First-principles data

## ordered Sn1.5Si0.5Pb (#8)
r2SCAN results
density of states within about 0.2 eV of the Fermi energy: 0.125 states/eV per atom